Simulation summary

With r2SCAN, we obtain for CrB-type YSi(010) surface a work function of 2.32 eV. Calculations on Rh₃Ni(213) surface (I4/mmm, no. 139) with r2SCAN yield a work function of 4.75 eV.